Computed values

Within r²SCAN+D4, a (001)-oriented BaSe3 surface [#63] (5.8 Å thick layer) is found to have a surface energy of 0.3 J/m².

Within DFT (PBEsol), Ta5Mo [P-3m1] is found to have an elastic constant C33 of 297.7 GPa, an elastic constant C44 of 73.80 GPa, a Poisson's ratio (Hill average) of 0.359, a longitudinal speed of sound in a polycrystal of 4.373 km/s, a transverse speed of sound in a polycrystal of 2.048 km/s and an elastic Debye temperature of 265.9 K.

Ga substituting for Zn (site 1 of 5) in MgZn5SeTe5 [P1] (1 in 10) was studied in hybrid DFT (HSE06), where its theoretical widest gap near the Fermi level equals 1.290 eV and its theoretical gap between filled and empty levels equals 0.000 eV.

CsK3Ac4Cl16 [R-3m] was studied in hybrid DFT (HSE06), where its volume equals 32 Å³ per atom.

Within DFT (PBEsol), a bismuth substitutional on tin in antiperovskite Yb3SnO [#221] (1/8 substitution) (remark: doubtful) is found to have a density of states within about 0.4 eV of the Fermi level of 6.142 states/eV per atom.

Within rVV10, a vanadium substitutional on zirconium (site 1 of 2) in Hf3Zr2Se6Te4 [#156] (1/6 substitution) is found to have a density of states within about 0.4 eV of the Fermi level of 0.280 states/eV per atom, a spin polarisation near the Fermi level of 23.04 %, a net spin moment of the cell of 1.404 μB and a largest spin moment on one atom of 1.554 μB.

Within HSEsol, Y4Ga2SnGe3 [Cm] is found to have a theoretical band gap of 0.0 eV.

LaRhNiGa2 [P4/nmm] was studied in DFT (r2SCAN), where its lattice constant a equals 4.298 Å, its lattice constant c equals 9.720 Å, its density equals 8.138 g/cm³, its mean distance to the nearest neighbour equals 2.597 Å and its shortest distance between two atoms equals 2.414 Å.